Calculated properties

Mn substituting for Al at the Σ5 (310)[001] symmetric tilt grain boundary in L12 Al3Sc, most stable site, one solute atom per 1.06 nm²
functional: r2SCAN meta-GGA
nearest Al neighbor distance of the Mn solute: 2.54 Å
nearest Sc neighbor distance of the Mn solute: 3.12 Å
net atomic charge of the Mn solute (Bader): -0.93 e
m<sub>Hirshfeld</sub> of the Mn solute: 3.10 Bohr magnetons
Voronoi volume of the Mn solute: 15.8 Å^3